Simulation summary

When a surface Hf atom (bonded to 3 O and 3 F, and to Cl of the adsorbate; 2.1 Å below the adsorbate-free surface's top heavy atom) beside intact adsorbed TiCl4 on fluorinated (-111) facet of m-HfO2 (θ_F = 18.3 nm⁻²) (coverage 0.76 × 10¹⁴ cm⁻²) is calculated with r²SCAN on r²SCAN+rVV10 geometries (remark: the surface is metastable, as it has a lower form; partly dissociated, with a bond stretched by over 18%; a bond of the surface opens), the net Bader charge of the hafnium atom in the ground state is 2.65 e and the net Bader charge of the core-ionized hafnium atom, core-hole charge included is 2.78 e.